ordered Fe$_{2}$Sb$_{0.25}$As$_{0.75}$ (space group I4mm, No. 107) was studied in DFT (PBEsol), where its energy of mixing from Fe2As and Fe2Sb in the P4/nmm structure equals 48.48 meV/atom and its Poisson's ratio (Hill average) equals 0.396.